At the DFT-r2SCAN level, the (001) surface of Ag11Sb (#12) (slab: large) shows a DFT-r2SCAN adsorption energy of atomic sulfur of 0.21 eV.

At the DFT-r2SCAN level, the (111) surface of Ag (Fm-3m) shows a DFT-r2SCAN adsorption energy of atomic sulfur of -0.53 eV.

At the DFT-r2SCAN level, the (0001) surface of Ag37Bi2 (P-3) shows a DFT-r2SCAN adsorption energy of atomic sulfur of -0.59 eV.

At the DFT-r2SCAN level, the (100) surface of NiAu2O2 (#166) (slab: large) shows a DFT-r2SCAN adsorption energy of atomic sulfur of -0.03 eV.

According to DFT-r2SCAN, LiNb2O5 (#63) has a DFT-r2SCAN adsorption energy of atomic sulfur of -2.14 eV.